Computed values

With r²SCAN ΔSCF on r²SCAN+rVV10 geometries, we obtain for a surface N atom (bonded to H and 2 Si, and to Al of the adsorbate; 1.0 Å below the adsorbate-free surface's top heavy atom) beside intact adsorbed AlEt3 on non-crystalline Si3N4 functionalized with NH2 at 4.3 groups/nm² and NH at 4.3 groups/nm² (at a coverage of 0.86/nm²) (remark: its lab check passed, but had no case like this; one small patch, and a learned potential made the glass; the surface is metastable, as it has a lower form) a N 1s core ionization energy (relative to the vacuum level of the surface with no adsorbate, calibrated using one experimental peak) of 401.99 eV, a N 1s CLS relative to the substrate component of 0.97 eV, a N 1s core-level shift excluding final-state screening, relative to the same line of the substrate of 0.79 eV and a final-state contribution to the N 1s core-level shift relative to the substrate peak of 0.18 eV.